monoclinic NiV$_{5}$ (#10), +1.5% biaxial strain in the (001) plane | HISS | density of states within about 0.2 eV of the Fermi energy 0.762 states/eV per atom
CsRbSe (F-43m) | DFT-PBEsol (remark: doubtful) | directionally averaged hole effective mass (harmonic mean) 2.036 m_e
tetragonal CuMg$_{2}$Sc (#99) | WC (remark: doubtful: it includes the strain energy of another functional's geometry) | E$_{form}$ -0.12 eV atom⁻¹
tetragonal AgHg$_{2}$InS$_{4}$ (#121) | PET-MAD-S 1.6 (machine-learned potential) (remark: without LO-TO splitting) | highest optical phonon frequency at Γ 298 1/cm